First-principles data

1. CaAu₂Sn (P6₃/mmc): r2SCAN ε_2^inter(0.5 eV) 91, ε_2^inter(0.75 eV) 68, ε_2^inter(1 eV) 48, ε_2^inter(1.25 eV) 25, ε_2^inter(1.5 eV) 11, ε_2^inter(2 eV) 6.6